DFT results

r2SCAN meta-GGA run on monoclinic ordered LaZn0.25Cd0.5Hg0.25Si [C2, monoclinic], at a pressure of 1.5 GPa finished: longest Si bond length in the first coordination shell = 2.572 angstrom, volumetric change = -1.919 %
DFT-LDA run on Ti3AlC2 [P63/mmc], +4.5% shear strain between [1-100] and [0001] finished: density of states N(E) averaged over approximately E_F ± 0.4 eV = 0.341 states/eV per atom
DFT (PBEsol) run on cubic NiZn7 [Fm-3m, cubic], biaxially strained by -3.6% in the (111) plane, cell otherwise fixed finished: density of states N(E) averaged over approximately E_F ± 0.2 eV = 0.246 states/eV per atom, elastic strain energy = 35.02 meV/atom, average in-plane stress (tensile positive) = -12.54 GPa
MACE-MPA-0 (machine-learned potential) run on CoAlGe [P4/nmm] finished: K_0 = 138 GPa
DFT (PBEsol) run on rhombohedral Ca2MgRhO6 [R-3, rhombohedral], -1.2% (0001) biaxial strain (remark: not the ground state; doubtful) finished: elastic strain energy = 2.034 meV/atom, average in-plane stress (tensile positive) = -4.100 GPa
DFT-LDA run on tetragonal CrRuFe2 [P4/mmm, tetragonal], [110] axis strained uniaxially by +2.4% (remark: doubtful) finished: net magnetic moment μ = 0.32 Bohr magnetons per atom
r2SCAN+rVV10 run on C9H5N [P-1] finished: calculated smallest valence-to-conduction band gap at the same k-point = 3.141 eV
r2SCAN meta-GGA run on rhombohedral CdZn3SnO6 [R3m, rhombohedral], applied [1-100]–[0001] shear of +2.25% finished: calculated smallest valence-to-conduction band gap at the same k-point = 0.261 eV